gaseous CoCp(vtms)⁺, quartet, cation of: (cyclopentadienyl)(vinyltrimethylsilane)cobalt
functional: PBE0-D3(BJ)//ωB97X-D3(BJ)
remark: a ground state's spin is unsure
electronic spin-state splitting E_doublet − E_quartet: 0.02 eV